Computed values

(100)-oriented tetragonal HfNb₂N surface (P4/nmm), 6.5 Å thick by mBEEF -> density of states within about 0.2 eV of the Fermi level 0.898 states/eV per atom
WSnS3Se (Imm2), (110) surface, 15.3 Å film by rev-vdW-DF2 -> density of states within about 0.2 eV of the Fermi level 0.407 states/eV per atom
rhombohedral germanium phosphide (GeP) (R3m) by rVV10 -> density of states within about 0.2 eV of the Fermi level 0.072 states/eV per atom
MgLa₂P₂, film, in (100) orientation,, ~12 Å thick, indexed on the ordered crystal's axes, outermost La replaced by Y by HSE -> density of states within about 0.2 eV of the Fermi level 0.426 states/eV per atom
Mg3RhAg2 (P-3m1), (10-10) surface, 7.8 Å film by r²SCAN (remark: doubtful) -> density of states within about 0.2 eV of the Fermi level 0.359 states/eV per atom
cubic MgRhSb (F4̄3m) by r2SCAN-L -> density of states within about 0.2 eV of the Fermi level 0.594 states/eV per atom, mean Fermi velocity 7.089 10⁵ m/s
La2ScGe2, (100) film, about 8 Å thick (on the ordered crystal's own axes), with Lu for the outermost La by r2SCAN+SOC -> density of states within about 0.2 eV of the Fermi level 0.788 states/eV per atom
(112̄0)-oriented epsilon-Fe2N-type ditungsten carbide surface, 10.4 Å thick by r²SCAN -> density of states within about 0.2 eV of the Fermi level 0.568 states/eV per atom